First-principles data

monoclinic CdC4N2H4Cl2 in C2/m | HSE06 | calculated least direct gap 4.13 eV | calculated band gap with spin-orbit coupling 3.85 eV
monoclinic Sr2AlGe in P21/m | r2SCAN | field gradient Vzz (Al) 0.81 ×10²¹ V/m² | field gradient's asymmetry (Al) 0.43 | quadrupole coupling size (Al) 2.89 MHz | highest NQR line (Al) 0.837 MHz | field gradient Vzz (Ge) 0.70 ×10²¹ V/m² | field gradient's asymmetry (Ge) 0.98